Computed values

YAl31Sb16P16 in C2 was studied in HSEsol, where its formation energy per atom equals -0.46 eV/atom.
Within HSE06 hybrid DFT, CaSiN2 in Pbca is found to have a formation energy per atom of -1.29 eV/atom.